[r2SCAN] rhombohedral lanthanum aluminate [R-3c, No. 167], Si substitutional on O (Si_O): unpaired-spin count for q = +6 = 0.0, unpaired-spin count for q = +4 = 0.0, unpaired-spin count for q = +3 = 1, unpaired-spin count for q = +2 = 0.0, unpaired-spin count for q = 0 = 0.0, unpaired-spin count for q = -1 = 1
[r²SCAN+rVV10] Al2SbAs [P-4m2, No. 115], Nb substitutional on Al (Nb_Al), alloy with an ordered atomic arrangement (remark: the spin is unsure): unpaired-spin count for q = +1 = 1, unpaired-spin count for q = 0 = 2, Nb local moment for q = +1 (PAW sphere) = 0.78 μB, Nb local moment for q = 0 (PAW sphere) = 1.40 μB
[r2SCAN] AlGa3P4 [P-43m, No. 215], Re substitutional on Al (Re_Al), alloy with an ordered atomic arrangement (remark: the spin is unsure): unpaired-spin count for q = +2 = 2, unpaired-spin count for q = +1 = 1, unpaired-spin count for q = 0 = 0.0, unpaired-spin count for q = -1 = 1, Re local moment for q = +2 (PAW sphere) = 1.30 μB, Re local moment for q = +1 (PAW sphere) = 0.68 μB
[r2SCAN] Ga7AlAs8 [F-43m], Au on Al's site, an ordered alloy (remark: the spin is unsure): unpaired-spin count for q = 0 = 2, unpaired-spin count for q = -1 = 1, unpaired-spin count for q = -2 = 0.0, Au local moment for q = -1 (PAW sphere) = 0.15 μB